Within DFT (LDA), Na2LaBiTeS3 [No. 6] is found to have an energy of mixing from Na2LaBiTe4 and Na2LaBiS4 in the P2/m structure of 6.619 meV/atom.